| formula | symmetry | case | functional | ΔH_sol(Ga on Fe site) [eV] | solution energy of Ga on the Fe site at saturation [eV] | Ga_Fe defect relaxation volume ΔV_rel [Å³] |
|---|---|---|---|---|---|---|
| V2FeB2 | No. 127 | dilute Ga impurity | DFT (r2SCAN) | 0.66 | 1.20 | 2.6 |